DFT results

Within HSE12s, ordered Cd0.5Zn0.5Te(010) (Pmc21) (7.7 Å thick film) is found to have a calculated band gap of 2.5 eV.